Computed values

HfCl4 adsorbed on a full inhibitor layer of trimethoxy(phenyl)silane (bound by SiPh(OMe)3 + H* → SiC8H11O2* + CH4O; 2.1 per nm²) on amorphous SiO2 with 4.1 OH per nm² (1.45 nm² cell) was studied in transition-state theory on rev-vdW-DF2//r2SCAN+rVV10 (remark: not checked against measurements; one patch of a glass that a learned potential made; the slab has a lower form; with estimated vibrations), where its Arrhenius activation energy of molecular desorption (250 °C) equals 1.06 eV, its log10 of the rate constant of molecular desorption in s⁻¹ (150 °C) equals 6.1, its log10 of the rate constant of molecular desorption in s⁻¹ (250 °C) equals 8.5 and its log10 of the rate constant of molecular desorption in s⁻¹ (350 °C) equals 10.2.
Within HSE06 on r2SCAN geometries, an O atom (bonded to 1 In and 2 Ga; 3.83 Å from the defect) at interstitial H (charge -1; as a hydroxyl; nearest metals Zn at 2.4 Å, In at 2.6 Å, In at 2.6 Å, Zn at 2.8 Å and In at 3.2 Å) in a-InGaZnO₄ (remark: such values missed their lab check; a learned potential made the glass; it may ionize in a larger cell; metals trap two of the electrons, and in HSE06 such forms are almost never as stable as charge +1; includes a lasting rearrangement of the glass) is found to have a quadrupole coupling C_Q of ¹⁷O of 5.36 MHz.
(3-aminopropyl)triethoxysilane adsorbed on Si(100)-(2×1), with one OH and one H on each dimer, and every OH on the same side of the row (molecular adsorbate, areal density 0.42 nm⁻²) was studied in r2SCAN+rVV10, where its deformation energy of the surface equals 0.36 eV, its deformation energy of the adsorbate equals 0.23 eV, its interaction energy of the deformed adsorbate and surface equals -1.99 eV and its nonlocal dispersion term of the adsorption energy equals -0.55 eV.
Within r2SCAN ΔSCF on r2SCAN+rVV10 geometries, a Cl atom (in Cl4W; bonded to W, and to Ru of the surface; one of 3 alike) of the adsorbed product of the step WCl5 → WCl4* + Cl* on adsorbate-free Ru(0001) (adsorbed at a surface density of 0.99 × 10¹⁴ per cm²) (remark: not checked against measurements; the product may have lower forms) is found to have a core-level Cl 2p3/2 binding-energy shift (relative to Cl bonded to H in gaseous HCl, after adding the adsorbate-free surface's work function) of -3.48 eV, an initial-state part of the Cl 2p3/2 shift (relative to Cl bonded to H in gaseous HCl, after adding the adsorbate-free surface's work function) of 0.85 eV and a final-state (screening) part of the Cl 2p3/2 shift (relative to Cl bonded to H in gaseous HCl, after adding the adsorbate-free surface's work function) of -4.33 eV.